Simulation summary

* Cs₂HfClBr₅ (I4mm): r2SCAN+rVV10 formation energy per atom -2.18 eV atom⁻¹
* Ta₂Pt₃ (Immm): r²SCAN mean atomic volume 16.1 Å³ per atom
* ordered In₀.₅Al₀.₅BP₂ (I4̄2m): r²SCAN hole effective mass (harmonic mean over directions) 0.286 m_e, Voigt–Reuss–Hill shear modulus 72.22 GPa, modulus of elasticity (Hill average) 177.5 GPa, C11 164.5 GPa, C12 75.84 GPa
* ZrCo₅ (Cmmm): LDA (VWN) (remark: doubtful: it includes the strain energy of another functional's geometry) total energy with respect to the F4̄3m structure 36.01 meV per atom
* ScRu₂GeSi (I4mm): SevenNet-0 (machine-learned potential) formation energy per atom -0.73 eV atom⁻¹
* BaPbTa2Se6 (P4/mmm): vdW-DF3-opt1 mean atomic volume 25.5 Å³ per atom
* MnAu₉Co₂ (P4/mmm): OFR2 (remark: doubtful: it includes the strain energy of another functional's geometry) formation energy per atom 0.13 eV atom⁻¹
* ordered SnS₁.₅Te₀.₅ (P3m1): r2SCAN+rVV10 formation energy per atom -0.40 eV atom⁻¹